r2SCAN+rVV10 gives NaLi11Cu6Sn6 [P3m1] a density of 5.29 g/cm³, a cohesive energy of 2.98 eV/atom and a states at Fermi level of 0.267 per eV per atom.
r2SCAN+rVV10 predicts that Ba3Ge4Te [I4/mcm] has a computed least direct gap of 0.72 eV.
HSE06+D3 predicts that SnO [Cmcm] has a formation energy of -1.2 eV/atom. Measurements on SnO (tetragonal, P4/nmm) find a formation enthalpy of -280.71 kJ/mol, or -1.4547 eV/atom (298 K).
r²SCAN predicts that MgWN2 [R3m] has a volume of 10 Å³/atom.
RPBE gives the (101) surface plane of PdAuO2 [Pmmm] an adsorption energy of CO by RPBE of -0.11 eV, an adsorption energy of COOH by RPBE of -0.56 eV and an adsorption energy of CO less that of COOH by RPBE of 0.45 eV.
r²SCAN gives LiPt5Cu3 [P-3m1] a volume of 14 Å³/atom.
the study of a defect (r2SCAN, against HSE06's band edges) gives V on Al's site in monoclinic GaAlO3 [C2/m] a defect's formation energy in mid-gap, under the growth that favours it of 0.28 eV.
HSE06 gives Cd6TiO8 [Fm-3m] a volume of 13 Å³/atom.
GGA-PBEsol gives Hf3C2As2 [R-3m] a shear modulus of 121 GPa and a Young's modulus of 293 GPa.
r²SCAN predicts that LiTcO4 [Cmcm] has a bulk modulus of 29 GPa.
r2SCAN+rVV10 gives Cs2NaGdH6 [Fm-3m] a shear modulus of 14 GPa and a Young's modulus of 34 GPa.
r2SCAN+rVV10 predicts that LiNi4CoO6 [C2/m] has a bulk modulus of 201 GPa.
r2SCAN+rVV10 predicts that a neutral S-site vacancy (VS) in Ca6Bi2S9 [P-3m1] has a change of the net moment by a vacancy of 0.00 μB.
HSE06 gives AlTaO4 [I41md] a computed band gap of 4.3 eV.
DD-r2SCANH with spin-orbit coupling predicts that CuScS2 [C2/m] has an excess of the least direct gap over the band gap by DD-r2SCANH of 0.00 eV.
r²SCAN gives the (21-30) surface plane of CaRh3Ga2 [P6/mmm] a surface energy of 1.6 J/m2.
HSE06 predicts that NdAlO3 perovskite [R-3c] (remark: 4f levels left out) has a computed least direct gap of 5.84 eV.
r2SCANh predicts that BiCu15MgZn8Ge7S32 [P1] (no spin) has a volume of 19 Å³/atom.
r²SCAN gives the (331) surface plane of Pt7Al [Fm-3m] a surface energy of 1.9 J/m2.
HSE06 gives MgZnAl2GeTe3 [Pc] a volume of 29 Å³/atom.
r²SCAN gives KGd2H2S2 [R-3m] a formation energy of -1.5 eV/atom.
r²SCAN gives Ti16N19 [Fmmm] a density of 4.55 g/cm³, an energy above competing phases of 51 meV/atom, a cohesive energy of 6.51 eV/atom and a states at Fermi level of 0.23 per eV per atom.
r²SCAN gives TaRe2C2 [P63/mmc] a volume of 11 Å³/atom.
DD-r2SCANH with spin-orbit coupling predicts that NaAgAl2(CO3)2(OH)4 [C2/m] has an excess of the least direct gap over the band gap by DD-r2SCANH of 0.17 eV.